Simulation summary

When neutral v<sub>Sn</sub> in C15b Laves phase SnCu<sub>4</sub>Mg (24-atom supercell) is calculated with DFT-LDA, the density of states within about 0.4 eV of the Fermi energy is 0.333 states/eV per atom.
When ZnHg<sub>2</sub>SeTe<sub>2</sub> (No. 44) is calculated with PET-MAD-S 1.6 (machine-learned potential), the bulk modulus B<sub>0</sub> is 45 GPa.
We ran AM05 on Cl<sub>O</sub> (next to 3 Mg and 1 Ti) in ordered inverse spinel TiMg<sub>2</sub>O<sub>4</sub> (site fraction 1/16) and found that its computed widest DOS gap near the Fermi level E<sub>F</sub> is 3.553 eV and its computed HOMO-LUMO gap is 0.000 eV.
When CdSn3O4 (Amm2) is calculated with MACE-MPA-0 (machine-learned potential) (remark: doubtful: it includes the strain energy of another functional's geometry), the formation energy per atom is -1.28 eV atom⁻¹.